HSE03 predicts that the (010) surface of In2GaAs2Sb (Imm2) (6.5 Å film) has a calculated minimum direct band gap of 1.047 eV.
r²SCAN gives the (112̄0) surface of rhombohedral MgScGaO₄ (R3m, No. 160) (8.2-Å-thick slab) (remark: doubtful: the cells may differ in a second way, such as a distortion that only some of them made, so their differences needn't come from the stated change) a surface energy γ of 1.4 J/m².
PBEsol gives the (001) surface of c-sodium thiophosphate (17.3-Å-thick slab) an EA of 3.4 eV.
r²SCAN gives a Cd_Na center in rhombohedral NaCrSe₂ (R3̄m, No. 166) (site fraction 1/7) a net spin magnetic moment per cell of 22 μB and a maximum atom-resolved spin moment of 3.280 μB.
PBEsol gives orthorhombic Zn₂TeSe (Pmc2₁, No. 26) (remark: doubtful) a low-frequency dielectric constant of 11.
EAM (force field) predicts that bcc Fe (Im-3m) has a bulk modulus B of 177 GPa. In experiments on it, the bulk modulus is 168.3 GPa (bcc).
PBE predicts that the (110) surface of zinc blende aluminum phosphide (F4̄3m, No. 216) (17.5-Å-thick slab) has an ionization energy of 5.7 eV.
r²SCAN gives the (010) surface of hexagonal TiMoGe₂ (P6̄m2, No. 187) (6.1-Å-thick slab) a density of states within about 0.2 eV of the Fermi energy of 0.870 states/eV per atom.